Computed values

bare Ir(111), gain peak (mostly the C-H stretch of CH bonded to two C and Ir; the lower in wavenumber of 2 such) in the infrared difference spectrum (after less before, reacting groups only, field normal to the surface, 20 cm-1 line width) of the step RuCp2 → Ru(C5H5)* + C5H5*, 1.0 nm² cell by r²SCAN+rVV10 (remark: not checked against measurements; the product may have lower forms) => increase in infrared intensity per cell (equivalent single line of the same height) 1.0 km/mol
saturated AlN(10-10) with one Al–OH bond per topmost Al and one N–H bond per topmost N, gain peak (mostly the N-H stretch of weakly hydrogen-bonded NH bonded to three Al; the higher in wavenumber of 2 such) in the infrared difference spectrum (after less before, reacting groups only, field normal to the surface, 20 cm-1 line width) of the step O-H* + MoO2Cl2 → O-MoO2Cl* + HCl, 0.9 nm² supercell by r²SCAN+rVV10 (remark: not checked against measurements; the product may have lower forms) => increase in infrared intensity per cell (equivalent single line of the same height) 36 km/mol
ruthenium(0001) carrying a quarter monolayer of oxygen in hcp hollows, (2×2), gain peak (mostly the umbrella of CH3 bonded to Pt; the lower in wavenumber of 2 such) in the infrared difference spectrum (after less before, reacting groups only, field normal to the surface, 20 cm-1 line width) of the step Pt(MeCp)Me3 → C9H15Pt* + H* (Pt(MeCp)Me3 dissociates at a C-H bond of the ring's methyl), 1.0 nm² supercell by r²SCAN+rVV10 (remark: not checked against measurements; the product may have lower forms) => increase in infrared intensity per cell (equivalent single line of the same height) 3.8 km/mol
SiO2(101) (α-cristobalite, 4.9 single silanols/nm²), gain peak (mostly the O-H stretch of hydrogen-bonded OH bonded to Si) in the infrared difference spectrum (after less before, reacting groups only, field normal to the surface, 20 cm-1 line width) of the step O-HfCl3* + tBuOH → O-HfCl2(OtBu)* + HCl (earlier: HfCl4 binds at O-H and loses Cl as HCl), 1.6 nm² supercell by r²SCAN+rVV10 (remark: not checked against measurements; the product may have lower forms) => increase in infrared intensity per cell (equivalent single line of the same height) 240 km/mol
clean Si(001)-2×1, gain peak (mostly the antisymmetric C-H stretch of CH3 bonded to Si) in the infrared difference spectrum (after less before, reacting groups only, field normal to the surface, 20 cm-1 line width) of the step SiH3CH3(g) → SiH2CH3* + H* (at the two atoms of one dimer (bare Si and bare Ge)), 2.4 nm² cell by r²SCAN+rVV10 (remark: not checked against measurements; the product may have lower forms) => increase in infrared intensity per cell (equivalent single line of the same height) 2.6 km/mol
a-Si3N4 with NH2 and NH surface densities of 4.3 and 4.3 nm⁻², gain peak (mostly the symmetric N-H stretch of hydrogen-bonded NH2 bonded to Si) in the infrared difference spectrum (after less before, reacting groups only, field normal to the surface, 20 cm-1 line width) of the step N-H* + HfCl4 → N-HfCl3* + HCl, 1.2 nm² supercell by r²SCAN+rVV10 (remark: not checked against measurements; one small patch, and a learned potential made the glass; the product may have lower forms) => increase in infrared intensity per cell (equivalent single line of the same height) 35 km/mol